{"formula": "bare (111)-oriented rhodium surface", "case": "surface Rh atom (bonded to 9 Rh, and to Si of the adsorbate; 0.1 Å above the adsorbate-free surface's top heavy atom; one of 2 alike) beside reacted SiH2I2 (split into SiH (on Rh), H (on Rh) and 2 × I (on Rh)), surface concentration Γ = 1.01 nm⁻²", "xc": "r2SCAN on r2SCAN+rVV10 geometries", "remark": "other products may be lower", "Bader effective charge of rhodium in the ground state [e]": -0.33, "Bader charge on core-ionised Rh, counting the hole's positive charge [e]": -0.37, "range of initial-state Rh 3d5/2 core-level shifts among like atoms (max − min) [eV]": 0.19}